1. BaTiV<sub>2</sub>O<sub>8</sub> in P-3m1: WC elastic constant C33 115.5 GPa, elastic constant C44 29.53 GPa, Poisson's ratio (Hill average) 0.332, longitudinal speed of sound in a polycrystal 5.818 km/s, transverse speed of sound in a polycrystal 2.921 km/s, elastic Debye temperature 392.8 K